DFT results

When TlH4Cl (C2/m, no. 12) is calculated with r²SCAN+rVV10, the volume is 16.6 Å³ per atom.

We ran r2SCAN meta-GGA on Nb2P (Pnma, no. 62) and found that its E_f is -0.88 eV atom⁻¹.

When AgPdP2O7 (C2, no. 5) is calculated with r2SCAN meta-GGA, the volume is 12.1 Å³ per atom.

When YRhAl (Pnma, no. 62) is calculated with r2SCAN meta-GGA, the per-atom electron population of the occupied Y(4d) states is 2.0, the Y 4d-band center vs. E_F (occupied states) is -2.51 eV, the per-atom electron population of the occupied Rh(4d) states is 8.5, the Rh 4d-band center vs. E_F (occupied states) is -2.65 eV, the per-atom electron population of the occupied Al(3p) states is 2.2 and the Al 3p-band center vs. E_F (occupied states) is -2.84 eV.

When Ni2FeGe (F-43m) is calculated with r2SCAN meta-GGA, the magnetization M is 0.80 μB/atom.

When Fr3NaCd2F9 (P-3m1) is calculated with r2SCAN meta-GGA, the site-projected magnetic moment of Cd is 0.10 μ_B.

We ran r2SCAN meta-GGA on Pd2PtGe4 (C2/m) and found that its shortest Ge–Ge distance is 2.49 Å, its closest Pd–Ge contact distance is 2.52 Å and its closest Pt–Ge contact distance is 2.53 Å.

When Mo3Cr3Ge2 (Pmm2) is calculated with r2SCAN meta-GGA, the paramagnetic Curie–Weiss temperature is -1670 K.

When Cs3AuIBr (P21/m, no. 11) is calculated with r²SCAN+rVV10, the magnitude of C_Q(Br) is 11.2 MHz and the maximum bromine nuclear quadrupole resonance (NQR) frequency is 6.08 MHz.

When CeOs2Si2 (I4/mmm) is calculated with r2SCAN meta-GGA, the per-atom electron population of the occupied Ce(5d) states is 2.3, the Ce 5d-band center vs. E_F (occupied states) is -2.84 eV, the per-atom electron population of the occupied Ce(4f) states is 1.1, the Ce 4f-band center vs. E_F (occupied states) is -0.53 eV, the per-atom electron population of the occupied Os(5d) states is 7.2 and the Os 5d-band center vs. E_F (occupied states) is -2.67 eV.

When C7H13ClOPdS (P-1) is calculated with r²SCAN+rVV10, the E_f is -0.24 eV atom⁻¹.

We ran r²SCAN+rVV10 on RbGdP2S6 (P-1, no. 2) and found that its saturation magnetization is 0.34 T.

We ran r2SCAN meta-GGA on Pb2RhF7 (P21/c, no. 14) and found that its energy above the convex hull is 0.0 meV per atom, its atomization energy per atom is 4.02 eV atom⁻¹, its ρ is 7.40 g/cm3 and its ΔH_f (incl. SOC) is -2.223 eV atom⁻¹.

When RbLaTeBr2 (Cmcm) is calculated with r²SCAN+rVV10, the m_h* along b is 9.8 mₑ, the m_h* (∥ a) is 10 mₑ and the effective mass of holes in the c direction is 23 mₑ.

We ran r2SCAN meta-GGA on Zr3Zn3N (Fd-3m, no. 227) and found that its average Bader volume per Zr atom is 15.4 Å^3, its average Bader volume per Zn atom is 17.3 Å^3 and its average Bader volume per N atom is 12.2 Å^3.

We ran r²SCAN+rVV10 shifted to the HSE06 gap on SnTcBr6 (C2/m, no. 12) and found that its calculated absorption onset energy minus bandgap is 0.05 eV, its energy at which direct absorption first reaches 10 per micrometre is 1.48 eV, its direct absorption coefficient at 589 nm is 14 per μm and its limiting efficiency of a 0.5-micrometre-thick solar cell based on the direct absorption spectrum is 31.9 %.

When CuFeCr4Se4S4 (F-43m) is calculated with r2SCAN meta-GGA, the K_0 is 83 GPa.

We ran r²SCAN+rVV10 on K2CaCuBr5 (Cmc21, no. 36) and found that its magnitude of C_Q(Cu) is 19.5 MHz and its maximum copper nuclear quadrupole resonance (NQR) frequency is 10.1 MHz.

We ran r2SCAN meta-GGA on Ca3LaRhO6 (R-3c, no. 167) and found that its per-atom electron population of the occupied La(5d) states is 1.4, its occupied La 5d band centre relative to the VBM is -3.65 eV, its per-atom electron population of the occupied La(4f) states is 0.3, its occupied La 4f band centre relative to the VBM is -2.56 eV, its per-atom electron population of the occupied Rh(4d) states is 7.3 and its occupied Rh 4d band centre relative to the VBM is -2.71 eV.

When Cs2Al2O(PO4)2 (P-1, no. 2) is calculated with HSE06 hybrid DFT, the calculated smallest valence-to-conduction band separation at the same k-point is 6.94 eV and the calculated band gap including spin-orbit coupling is 6.80 eV.

When SrSi(PO4)2 (C2/m, no. 12) is calculated with r2SCAN meta-GGA, the m_e* (DOS) is 0.51 mₑ, the conduction band effective density of states N_c at 300 K is 9.1e+18 cm^-3, the energy of the next conduction band above the lowest one is 1.53 eV, the effective mass (holes) is 2.0 mₑ, the m*_DOS,h is 5.0 mₑ and the hole effective density of states (Nv) at 300 K is 2.8e+20 cm^-3.

We ran r2SCAN meta-GGA on TiZn12 (I4/mmm) and found that its d(log moment)/d(log volume) is 2.57 and its bulk modulus under hydrostatic loading is 101 GPa.

We ran r2SCAN meta-GGA on Mg2Ni3Ge (R-3m) and found that its colour parameter L* is 79, its a* is 3, its yellowness (b*) is 7 and its CIELAB chroma C* is 7.

When TiNiP2 (P4/nmm) is calculated with r2SCAN meta-GGA, the electric field gradient (EFG) V_zz at titanium nuclei is -0.78 ×10²¹ V/m², the Ti quadrupolar asymmetry parameter η_Q is 0.00, the magnitude of C_Q(Ti) is 4.64 MHz, the maximum titanium nuclear quadrupole resonance (NQR) frequency is 0.995 MHz, the electric field gradient (EFG) V_zz at nickel nuclei is 3.29 ×10²¹ V/m² and the Ni quadrupolar asymmetry parameter η_Q is 0.00.